{"compound": "Si(110) slab with H atoms on the remaining surface sites", "system": "band of the Ge-Si stretch of SiH3 bonded to Ge (one mode per cell) at the reacting site after the step Si2H6(g) → SiH3* + SiH3* (at two bonded surface atoms (bare Si and bare Ge)), 1.3 nm² per periodic cell", "method": "rev-vdW-DF2", "remark": "the product may have lower forms; less sure, as it couples to atoms that were held", "harmonic wavenumber [cm-1]": 324}
{"compound": "amorphous InGaZnO4 surface with 6.9 OH groups per nm²", "system": "band of the bend of OH bonded to Ga (the higher in wavenumber of 2 such; one mode per cell) at the reacting site before the step O-H* + O-ZnEt* → (O)2Zn* + C2H6 (earlier: ZnEt2 binds at O-H and loses Et as C2H6), 1.2 nm² per periodic cell", "method": "r2SCAN+rVV10", "remark": "such values missed their lab check in r2SCAN+rVV10; one small patch, and a learned potential made the glass", "harmonic wavenumber [cm-1]": 972, "harmonic wavenumber with D in place of H [cm-1]": 725}